With transition-state theory on optB88-vdW//r2SCAN+rVV10, we obtain for the reaction [C6H5S]* + Ru(tmm)(CO)3 → [C6H5S]Ru(tmm)(CO)2* + CO (Ru(tmm)(CO)3 = tricarbonyl(trimethylenemethane)ruthenium) at a full inhibitor layer of benzenethiol (bound by PhSH → C6H5S* + ½ H2; 2.8 per nm²) on TiN (100), bare (1.78 nm² periodic slab, gas held at 10 Pa) (remark: not checked against measurements; a higher saddle may lie on the way; a spectator ligand has slipped on or left its metal; an unconfirmed saddle; with estimated vibrations) a log10 of the reverse rate constant in s⁻¹ (250 °C) of 3.9 and a log10 of the reaction probability per collision (250 °C) of -14.2. Calculations on the reaction OH* + triazole → C2H2N3* + H2O (triazole = 1,2,4-triazole) on amorphous Al₂O₃ with 7.2 OH/nm² (1.11 nm² periodic slab, gas held at 10 Pa) with transition-state theory on rev-vdW-DF2//r2SCAN+rVV10 (remark: this method missed its lab check on sticking probabilities; a lower path may exist; one patch of a glass that a learned potential made; other bonds change too; the slab has a lower form) yield a log10 of the reverse rate constant in s⁻¹ (250 °C) of 11.7 and a log10 of the reaction probability per collision (250 °C) of -5.2. With transition-state theory on rev-vdW-DF2//r2SCAN+rVV10, we obtain for the reaction MoCl5 → MoCl4* + Cl* on amorphous HfO₂ with 6.7 OH/nm² (1.19 nm² periodic slab, gas held at 10 Pa) (remark: this method missed its lab check on sticking probabilities; one patch of a glass that a learned potential made; other bonds change too) a log10 of the reverse rate constant in s⁻¹ (250 °C) of 3.1 and a log10 of the reaction probability per collision (250 °C) of 0.0. With transition-state theory on r2SCAN+rVV10, we obtain for the reaction RuO4 → RuO3* + O* at a full inhibitor layer of 3-hexyne (bound by hexyne → C6H9* + ½ H2; 3.2 per nm²), less one molecule per cell, on bare Ru(0001) (1.57 nm² cell, gas at 10 Pa) (remark: not checked against measurements; from a constrained structure, not a true saddle; other bonds change too; with estimated vibrations) a log10 of the reverse rate constant in s⁻¹ (250 °C) of 0.4. Calculations on the reaction Hf(NMe2)4 → C8H23HfN4* + H* (by C-H scission; Hf(NMe2)4 = tetrakis(dimethylamido)hafnium) at a full inhibitor layer of 1-hexyne (bound by BuCCH → C6H9* + ½ H2; 5.4 per nm²), less one molecule per cell, on bare tungsten(110) (1.48 nm² periodic slab, gas held at 10 Pa) with transition-state theory on rev-vdW-DF2//r2SCAN+rVV10 (remark: not checked against measurements; a product has no bond to the surface, and might desorb; with estimated vibrations) yield a log10 of the reverse rate constant in s⁻¹ (250 °C) of 3.8. Calculations on the reaction nPrCOOH → C4H7O* + O* + H* (in which further bonds part too; nPrCOOH = butanoic acid) on bare molybdenum(110) (1.12 nm² periodic slab, gas held at 10 Pa) with transition-state theory on optB88-vdW//r2SCAN+rVV10 (remark: r2SCAN+rVV10 missed its lab check on sticking probabilities; other bonds change too) yield a log10 of the reverse rate constant in s⁻¹ (250 °C) of -15.5. With transition-state theory on HSE06-D3(BJ)//r2SCAN+rVV10, we obtain for the reaction N-H* + Ru(EtCp)(dmpd) → N-Ru(EtCp)* + Hdmpd (Ru(EtCp)(dmpd) = (2,4-dimethylpentadienyl)(ethylcyclopentadienyl)ruthenium) at a full inhibitor layer of butanal (bound by butanal → C4H8O*; 0.9 per nm²) on non-crystalline Si₃N₄ with 4.3 surface NH₂ and 4.3 surface NH per square nanometer (1.16 nm² periodic slab, gas held at 10 Pa) (remark: not checked against measurements; from a constrained structure, not a true saddle; its edge-sharing tetrahedra may be unusually reactive; one patch of a glass that a learned potential made; the slab has a lower form; with estimated vibrations) a log10 of the reverse rate constant in s⁻¹ (250 °C) of 6.2 and a log10 of the reaction probability per collision (250 °C) of -11.1. Calculations on the reaction O-H* + HfCp(NMe2)3 → O-Hf(C5H5)(NMe2)2* + HNMe2 (HfCp(NMe2)3 = (cyclopentadienyl)tris(dimethylamido)hafnium) at a full inhibitor layer of butyl(dimethylamino)dimethylsilane (bound by SiMe2(nBu)(NMe2) + H* → SiC6H15* + C2H7N; 2.1 per nm²) on amorphous SiO₂ with 4.1 OH/nm² (1.45 nm² periodic slab, gas held at 10 Pa) with transition-state theory on r2SCAN+rVV10 (remark: not checked against measurements; a spectator ligand has slipped on or left its metal; an unconfirmed saddle; one patch of a glass that a learned potential made; the slab has a lower form; with estimated vibrations) yield a log10 of the reverse rate constant in s⁻¹ (250 °C) of 11.9. Calculations on the reaction [C5H7O2]* + Zr(NMe2)4 → NMe2* + [C5H7O2]Zr(NMe2)3* (Zr(NMe2)4 = tetrakis(dimethylamido)zirconium) at a full inhibitor layer of acetylacetone (enol) (bound by Hacac → C5H7O2* + ½ H2; 2.7 per nm²), less one molecule per cell, on bare copper(111) (1.48 nm² periodic slab, gas held at 10 Pa) with transition-state theory on optB88-vdW//r2SCAN+rVV10 (remark: not checked against measurements; a product has no bond to the surface, and might desorb; from a constrained structure, not a true saddle; with estimated vibrations) yield a log10 of the reverse rate constant in s⁻¹ (250 °C) of 5.8.